Calculated properties

CdZnP4 (C2) was studied in HSEsol, where its calculated least direct gap equals 2.34 eV, its calculated band gap with spin-orbit coupling equals 1.96 eV, its density equals 3.87 g/cm³ and its energy above competing phases equals 45 meV/atom.
CaHg(O2)2 (P21/c) was studied in hybrid DFT (HSE06), where its calculated least direct gap equals 2.45 eV, its density equals 6.25 g/cm³ and its energy above competing phases equals 286 meV/atom.
Within hybrid DFT (HSE06), CaCu2SnGeTe4 (R3m) is found to have a calculated least direct gap of 0.95 eV.
monoclinic Na$_2$InAlSn$_4$ (C2, monoclinic) was studied in hybrid DFT (HSE06), where its calculated least direct gap equals 0.93 eV.